[DFT-PBEsol] rhombohedral Sb2 Ta3 (R-3m), constrained to the V3Sb2 lattice: density of states within about 0.2 eV of the Fermi level = 0.592 states/eV per atom
[DFT-PBE] PtNi3Ge2Si2 (Pm): density of states within about 0.2 eV of the Fermi level = 0.341 states/eV per atom
[DFT-PBE] Ta2NbMoC4 (Cm), +0.8% biaxial strain in the (001) plane: density of states within about 0.2 eV of the Fermi level = 0.308 states/eV per atom, energy relative to the unstrained cell = 2.619 meV/atom, mean in-plane stress, positive in tension = 5.286 GPa
[DFT (r2SCAN)] rocksalt gallium phosphide (Fm-3m): density of states within about 0.2 eV of the Fermi level = 0.525 states/eV per atom, mean Fermi velocity = 8.048 10⁵ m/s